An O atom (bonded to 2 Si at 1.56 to 1.83 Å with an angle of 173°; 3.6 Å from the defect's centre; 3.5 Å into the amorphous SiO2 from the interface) at an O dangling bond (backed by one Si) (charge -1; 5.8 Å into the amorphous SiO2 from the interface) in a stack of SiO2 on (110) silicon was studied in hybrid DFT (HSE06) (remark: one small model of the interface; atoms move off their sites), where its q_IAO(O) in the ground state equals -0.94 e.